Crystal, Space group, System, Method, Remark, Result, experimental value
Al6FeGe2, "P-62m, #189", -, DFT-HSE06, -, lowest optical phonon frequency at Γ (imaginary shown as negative) 89.62 cm^-1, -
Au2Hf, "I4/mmm, #139", at 6 GPa, DFT-PBEsol, -, lowest optical phonon frequency at Γ (imaginary shown as negative) 109.0 cm^-1, -
AgNi2S4, "P2/m, #10", -, DFT-PBEsol, -, calculated electronic band gap 0.00 eV, -
Ca2In6Cd, P-3m1, -, PBEsol+SOC, -, density of states within about 0.2 eV of the Fermi energy 0.391 states/eV per atom, -
MgNb2S4, "Pnnm, #58", -, optB88-vdW, doubtful: it includes the strain energy of another functional's geometry, E_f -1.52 eV atom⁻¹, -
Cu3Ti2, "I4/mmm, #139", -1% biaxial strain in the (001) plane, optB88-vdW, -, density of states within about 0.2 eV of the Fermi energy 0.845 states/eV per atom; spin polarization P close to the Fermi level -8.53 %; largest single-site spin moment (m_max) 0.305 Bohr magnetons, -
Fe7Ni, "Pmmm, #47", +2% biaxial strain in the (100) plane, EAM (force field), -, energy difference ΔE with respect to the unstrained lattice 4.455 meV per atom; mean in-plane stress (negative in compression) 3.068 GPa, -
MgO3Sn2, "C2/m, #12", -3% biaxial strain in the (001) plane, PET-MAD-S 1.6+D3(BJ) (machine-learned potential), -, mean atomic volume 15.7 Å³/atom, -
CoGaNbRu, "F-43m, #216", -, WC, -, magnetization M 0.25 μ_B/atom, -
TaV2WTe8, Imm2, on the lattice of TaNb2WTe8, rVV10, -, density of states within about 0.4 eV of the Fermi energy 0.590 states/eV per atom; spin polarization P close to the Fermi level -0.29 %; largest single-site spin moment (m_max) 1.070 Bohr magnetons, -
ordered Mg0.5Zn0.5MoO4, "P2, #3", -, DFT-PBEsol, -, mean atomic volume 10.8 Å³/atom, -
cobalt (Co), "Pm-3n, #223", -, rSCAN, -, density of states within about 0.2 eV of the Fermi energy 1.105 states/eV per atom; spin polarization P close to the Fermi level -76.81 %; largest single-site spin moment (m_max) 1.917 Bohr magnetons, "Co (P63/mmc): ordered moment 1.72 μB (for Co, 0 K, neutron diffraction)"